LiUFe4P4 in Cmmm by r2SCAN => VRH shear modulus G 107.5 GPa, isotropic Young's modulus in the Voigt–Reuss–Hill (VRH) scheme 268.1 GPa, ω_max(Γ) of the simulation cell 458.2 cm⁻¹, polycrystalline Poisson's ratio ν (Hill average) 0.247, polycrystalline longitudinal sound velocity 6.479 km s⁻¹, transverse elastic wave velocity in the polycrystal 3.756 km s⁻¹